* gas-phase DI channel e⁻ + CH$_{2}$FCH=CH$_{2}$ → 2e⁻ + CH$_{2}$FCCH$_{2}$ + H⁺, parent molecule: 3-fluoropropene: ωB97M-V//ωB97X-D3(BJ) thermochemical threshold energy at 0 K 18.10 eV
* gas-phase ion-pair formation e⁻ + MoCp(OH) → MoCp⁺ + OH⁻ + e⁻: CCSD(T)//ωB97X-D3(BJ) (remark: not checked against measurements; some of this molecule's thresholds have a large triples correction) thermochemical threshold energy at 0 K 9.47 eV
* the gas-phase dissociative electron attachment e⁻ + SnMe2(OMe) → SnMe2⁻ + OCH3: r²SCAN-D4//ωB97X-D3(BJ) (remark: not checked against measurements) thermochemical threshold energy at 0 K 1.37 eV
* the gas-phase dissociative electron attachment e⁻ + BH2(SiMe3) → BH2⁻ + SiMe3: ωB97M-V//ωB97X-D3(BJ) (remark: not checked against measurements; a ground state's spin is unsure) thermochemical threshold energy at 0 K 3.53 eV
* the gas-phase dissociative ionization e⁻ + Rh(NO) → Rh + NO⁺ + 2 e⁻: r²SCAN-D4//ωB97X-D3(BJ) (remark: not checked against measurements; a ground state's spin is unsure; an atom's spin-orbit lowering may be too small) thermochemical threshold energy at 0 K 12.54 eV
* gas-phase ion-pair formation e⁻ + MeN=CH2 → CH3NCH⁺ + H⁻ + e⁻, parent molecule: N-methylmethanimine: PBE0-D3(BJ)//ωB97X-D3(BJ) (remark: not checked against measurements) thermochemical threshold energy at 0 K 9.80 eV
* reaction CrO$_{2}$Br(g) + e⁻ → CrOBr⁻(g) + O(g): CCSD(T)//ωB97X-D3(BJ) (remark: not checked against measurements; a large triples correction; spin-contaminated) thermochemical threshold energy at 0 K 2.89 eV
* dissociative ionization of gaseous MoH(CO)$_{4}$ to MoH(CO)$_{3}$⁺ + CO + 2e⁻ by electron impact: PBE0-D3(BJ)//ωB97X-D3(BJ) (remark: not checked against measurements) thermochemical threshold energy at 0 K 8.89 eV